DFT results

β-Si3N4(0001) with 6.0 NH2 and 6.0 NH per nm², O atom (bonded to N of the surface) of reacted O3 (split into O2 (on Si) and H2NO (with NH2 from the slab, with no bond to the surface)), coverage 0.67 per nm² | r²SCAN+rVV10 (remark: other products may be lower) | d(O–N_surf) 1.26 angstrom | height relative to the topmost heavy atom of the surface before adsorption 1.6 angstrom